Computed values

Compound & Space group & System & Functional & Result \\
\hline
Ca3Mg4Ge4 & C2/m & Zn substituting for Ge (6-fold site), 1 in 12 & r²SCAN & DOS within ~0.4 eV of E_F 0.222 states/eV per atom \\
Lu2ZrO5(110) surface & Cmcm & 7.6 Å film & HSE & computed minimum direct band gap 5.118 eV \\
BaMg2Te2S & Imm2 & - & HSE & theoretical density 4.437 g cm⁻³; average nearest-neighbor distance ⟨d_NN⟩ 2.787 angstrom; average bond length from S to its 2 closest atoms 2.561 angstrom; average bond length from Te to its 2 closest atoms 2.808 angstrom \\
Ta2VC2 & - & (11-20) slab, about 9 Å thick (on the ordered crystal's own axes), with Nb for the outermost Ta & HSE & net spin moment 0.11 μB/atom \\